Calculations on barium oxide (Ba2O) in P4/nmm with r2SCAN+rVV10 yield an enthalpy of formation of -1.83 eV per atom.
With CCSD(T) embedded in RPA+, we obtain for diffusion of N-site C via N vacancies in boron nitride (zinc-blende, net charge 0) (remark: this method missed its lab check) an Em (3D) of 7.33 eV.